compound & space group & case & method & result \\
\hline
Zr2CN & Fd-3m & - & r²SCAN & cell volume per atom 12.6 Å^3/atom \\
Cu2CdSnSeS3 & Cm & - & r²SCAN & formation energy from the elements -0.51 eV per atom \\
ZrGe & Fm$\bar{3}$m & - & PBEsol & D$_{calc}$ 6.87 g/cm^3; energy above the convex hull of competing phases 94 meV/atom; DOS at the Fermi level 0.23 per eV per atom \\
Ti$_3$BN & P2$_1$/m & (10$\bar{3}$) facet & r²SCAN & surface energy 2.43 J m-2 \\
Sr$_2$SnGeS$_4$ & Cm & - & r²SCAN & D$_{calc}$ 3.82 g/cm^3; energy above the convex hull of competing phases 47 meV/atom; E$_{coh}$ per atom 4.23 eV per atom \\
ZrTaO$_3$F$_3$ & Pnma & - & r²SCAN & D$_{calc}$ 4.86 g/cm^3; energy above the convex hull of competing phases 15 meV/atom; E$_{coh}$ per atom 6.69 eV per atom \\
Pd$_3$Au$_2$Hg$_2$Cd$_4$ & I4/mmm & - & r²SCAN & formation energy from the elements -0.27 eV per atom \\
PbYO & P4/nmm & (102) surface & r²SCAN & surface energy 0.73 J m-2 \\
Ba$_7$GdZr$_2$Ti$_6$O$_{23}$N & Cm & - & r²SCAN & K$_0$ 120 GPa \\
rhombohedral AlF$_3$ & - & face: (0 0 1) & r²SCAN & Wulff-shape surface energy Σγ_hkl A$_{hkl}$/ΣA_hkl 1.11 J m-2; percentage area of the main crystallographic form in the equilibrium habit 29 %; equilibrium morphology flatness 1; elongation of the equilibrium morphology 1.02; equilibrium morphology sphericity 0.96; formation energy of a 5 nm nanoparticle -3.777 eV per atom \\
Cs$_3$AgTe & Pnma & - & HSE06 & calculated direct gap E$_g$^dir 2.09 eV; calculated band gap including spin-orbit coupling 2.01 eV \\
AlTe & P6$_3$/mmc & - & r2SCAN+rVV10 & cell volume per atom 31.4 Å^3/atom \\
Ruddlesden-Popper Rb$_2$CdCl$_4$ & - & - & HSE06 & calculated VBM–CBM gap 4.57 eV \\
Ta$_9$TlGaTe$_4$ & P4/mmm & - & r²SCAN & cell volume per atom 22.7 Å^3/atom \\
Ba$_{24}$InSb$_7$(BO$_3$)$_8$ & P$\bar{3}$m1 & - & r²SCAN & net magnetic moment μ 0.00 μB/atom \\
Nb$_2$VC$_3$ & P4/nmm & - & PBEsol & modulus of rigidity 212 GPa; modulus of elasticity 519 GPa \\
BaZn$_3$Se$_4$ & P3$_1$21 & - & r2SCAN+rVV10 & D$_{calc}$ 5.29 g/cm^3; energy above the convex hull of competing phases 44 meV/atom; E$_{coh}$ per atom 3.44 eV per atom \\
RbSi5P3 & Pmmn & - & r2SCAN+rVV10 & D$_{calc}$ 2.60 g/cm^3; energy above the convex hull of competing phases 15 meV/atom; E$_{coh}$ per atom 4.24 eV per atom \\
Cu$_2$ScO$_4$ & C2/c & (101) facet & r2SCAN+U & surface energy 1.51 J m-2 \\
K$_3$Cu$_3$P$_2$ & R$\bar{3}$m & - & r2SCAN+rVV10 & D$_{calc}$ 3.40 g/cm^3; energy above the convex hull of competing phases -40 meV/atom; E$_{coh}$ per atom 3.18 eV per atom \\
La$_2$Ni$_2$Se & P6$_3$/mmc & (0001) facet & r²SCAN & surface energy 1.02 J m-2 \\
D88 Zr$_5$Si$_3$ & - & - & r²SCAN & K$_0$ 133 GPa \\
Ti$_2$NbMo$_2$ReRu & Pnma & - & r²SCAN & cell volume per atom 15.5 Å^3/atom \\
AgPO$_3$ & P2$_1$/c & - & r²SCAN & modulus of rigidity 11 GPa; modulus of elasticity 29 GPa \\
AgZnAsO$_4$ & P6$_3$ & - & r²SCAN & net magnetic moment μ 0.00 μB/atom \\
BaSrScO3Cl & P-421m & - & r²SCAN & D$_{calc}$ 4.65 g/cm^3; energy above the convex hull of competing phases 11 meV/atom; E$_{coh}$ per atom 5.82 eV per atom \\
Rb$_2$Cu$_2$TeS & Pmmn & Ni incorporated on the Cu sublattice (Ni$_{\mathrm{Cu}}$) & the study of a defect (r2SCAN, against HSE06's band edges) & defect formation energy E$_f$ (E$_F$ at midgap, most favorable chemical potentials) 0.75 eV \\
Mg2TaRu & P4/nmm & - & r2SCAN, for its lowest face & surface energy γ 0.72 J m-2; work function 3.31 eV \\
Ac5AsP4 & P63/mmc & - & r2SCAN+rVV10 & modulus of rigidity 42 GPa; modulus of elasticity 104 GPa \\
BaSrNiCu$_2$ & Cmcm & - & r²SCAN & K$_0$ 18 GPa \\
EuCo$_2$P$_2$ & I4/mmm & - & r²SCAN & formation energy from the elements -0.91 eV per atom \\
Ba$_2$TaSb$_3$ & Pnma & - & r²SCAN & D$_{calc}$ 6.05 g/cm^3; energy above the convex hull of competing phases 122 meV/atom; E$_{coh}$ per atom 4.05 eV per atom \\